Computed values

- Im-3m Na(111) on Cm InGa3N4(010) [wurtzite (11-20)]: r²SCAN+rVV10 shortest nearest-neighbor distance across the interface 2.26 Å, dipole potential step across the interface -1.49 eV
- Fm-3m Pt(100) on Cmcm Ta3N5(023): r²SCAN+rVV10 shortest nearest-neighbor distance across the interface 2.00 Å, dipole potential step across the interface 0.553 eV
- hexagonal Ti(0001)/tetragonal BiOCl(001), fit 2: r²SCAN+rVV10 shortest nearest-neighbor distance across the interface 2.41 Å, dipole potential step across the interface -0.0171 eV
- hexagonal C(0001)/SiO$_2$(101) [P4$_1$2$_1$2]: r²SCAN+rVV10 shortest nearest-neighbor distance across the interface 2.79 Å, dipole potential step across the interface -1.70 eV
- cubic Al(100)/cubic Mg$_3$NF$_3$(100): r²SCAN+rVV10 shortest nearest-neighbor distance across the interface 1.97 Å, dipole potential step across the interface 1.87 eV
- monoclinic HfTe$_3$(001)/orthorhombic BaB$_2$Se$_6$(001): r²SCAN+rVV10 shortest nearest-neighbor distance across the interface 3.67 Å, dipole potential step across the interface -0.118 eV
- orthorhombic PtSi(011)/orthorhombic Ba$_2$PdF$_6$(111): r²SCAN+rVV10 shortest nearest-neighbor distance across the interface 1.64 Å, dipole potential step across the interface 2.40 eV
- cubic YMg(110)/rhombohedral Sb$_2$Te$_3$(0001): r²SCAN+rVV10 shortest nearest-neighbor distance across the interface 2.62 Å, dipole potential step across the interface -0.544 eV
- tetragonal MoB(001)/hexagonal ZnO(10$\bar{1}$0): r²SCAN+rVV10 shortest nearest-neighbor distance across the interface 2.18 Å, dipole potential step across the interface -0.185 eV
- cubic YPt$_3$(100)/monoclinic Ag$_2$SiS$_3$(001): r²SCAN+rVV10 shortest nearest-neighbor distance across the interface 2.43 Å
- tetragonal NbTe$_4$(100)/tetragonal ZnSnAs$_2$(110): r²SCAN+rVV10 shortest nearest-neighbor distance across the interface 2.63 Å, dipole potential step across the interface -0.271 eV
- Pm-3m HfIr3(111) on P63/mmc WSe2(0001): r²SCAN+rVV10 shortest nearest-neighbor distance across the interface 2.49 Å, dipole potential step across the interface 0.666 eV
- cubic Cu(100)/HfO$_2$(100) [Pca2$_1$]: r²SCAN+rVV10 shortest nearest-neighbor distance across the interface 2.02 Å, dipole potential step across the interface 0.180 eV
- monoclinic Pd$_7$Se$_2$(100)/trigonal La$_2$O$_2$S(0001): r²SCAN+rVV10 shortest nearest-neighbor distance across the interface 2.14 Å, dipole potential step across the interface 1.26 eV
- hexagonal Nb$_4$AlC$_3$(0001)/trigonal GaAsO$_4$(0001): r²SCAN+rVV10 shortest nearest-neighbor distance across the interface 1.77 Å, dipole potential step across the interface -1.21 eV
- Pm-3m LaZn(100) on I-4 ZnGa2S4(100): r²SCAN+rVV10 shortest nearest-neighbor distance across the interface 2.87 Å, dipole potential step across the interface -2.06 eV
- cubic Ag(111)/trigonal SnS$_2$(0001): r²SCAN+rVV10 shortest nearest-neighbor distance across the interface 2.52 Å, dipole potential step across the interface -0.558 eV
- cubic HfIr$_3$(111)/trigonal BaSb$_2$O$_6$(11$\bar{2}$0): r²SCAN+rVV10 shortest nearest-neighbor distance across the interface 1.99 Å, dipole potential step across the interface 0.229 eV
- cubic HoMg(100)/orthorhombic AlGaN$_2$(010) [wurtzite (10-10)], fit 4: r²SCAN+rVV10 shortest nearest-neighbor distance across the interface 2.17 Å, dipole potential step across the interface -1.26 eV
- orthorhombic TiGe$_2$(001)/trigonal SiO$_2$(10$\bar{1}$1), fit 2: r²SCAN+rVV10 shortest nearest-neighbor distance across the interface 1.83 Å
- cubic Pd(100)/orthorhombic Sr$_2$Nb$_2$O$_7$(010), fit 2: r²SCAN+rVV10 shortest nearest-neighbor distance across the interface 2.21 Å, dipole potential step across the interface 1.31 eV
- tetragonal Ti$_5$Si$_4$(001)/tetragonal Ba$_2$ZnN$_2$(001): r²SCAN+rVV10 shortest nearest-neighbor distance across the interface 1.88 Å, dipole potential step across the interface 2.83 eV
- cubic Co(100)/orthorhombic ZnAs(100): r²SCAN+rVV10 shortest nearest-neighbor distance across the interface 2.32 Å, dipole potential step across the interface -0.234 eV
- cubic BaNbO$_3$(110)/hexagonal MnSb(10$\bar{1}$0): r²SCAN+rVV10 shortest nearest-neighbor distance across the interface 2.09 Å
- cubic Bi$_2$Ru$_2$O$_7$(110)/rhombohedral GeTe(11$\bar{2}$0): r²SCAN+rVV10 shortest nearest-neighbor distance across the interface 1.84 Å, dipole potential step across the interface 0.146 eV
- orthorhombic PtGe(101)/trigonal SrZn$_2$As$_2$(0001): r²SCAN+rVV10 shortest nearest-neighbor distance across the interface 2.51 Å, dipole potential step across the interface 0.757 eV
- orthorhombic Ag$_3$Sn(001)/orthorhombic SrCaGe(100), fit 3: r²SCAN+rVV10 shortest nearest-neighbor distance across the interface 2.84 Å, dipole potential step across the interface 2.14 eV
- P-3m1 ThCu2P2(10-11) on Fd-3m Si(100), fit 3: r²SCAN+rVV10 shortest nearest-neighbor distance across the interface 2.30 Å, dipole potential step across the interface -1.02 eV
- Fm-3m Al(110) on R-3m BaNiF6(11-20): r²SCAN+rVV10 shortest nearest-neighbor distance across the interface 1.69 Å, dipole potential step across the interface -2.84 eV
- Fm-3m TiN(100) on Ia-3 Dy2O3(110): r²SCAN+rVV10 shortest nearest-neighbor distance across the interface 2.11 Å, dipole potential step across the interface 1.07 eV
- rhombohedral LaAlO$_3$(01$\bar{1}$2)/tetragonal CaMoO$_4$(001): r²SCAN+rVV10 shortest nearest-neighbor distance across the interface 2.25 Å
- P4/mmm BaNb7O9(001) on P63/mmc SrAgP(10-10): r²SCAN+rVV10 shortest nearest-neighbor distance across the interface 2.18 Å, dipole potential step across the interface -1.53 eV